Calculated properties

We ran rSCAN on Cu2Al2S2TeSe in P1 (remark: doubtful: it includes the strain energy of another functional's geometry) and found that its ΔE$_{mix}$ vs. Cc CuAlSTe and Cc CuAlSSe is 8.957 meV/atom.